Computed values

## OsRh on amorphous Al2O3
r²SCAN results
remark: a learned potential made the glass
vacuum work function of the electrode cleaved from the insulator: 4.68 eV
unrelaxed work of separation: 1.27 J/m²

## AuZr on amorphous ZrO2
r²SCAN results
remark: a learned potential made the glass
vacuum work function of the electrode cleaved from the insulator: 3.46 eV
unrelaxed work of separation: 3.42 J/m²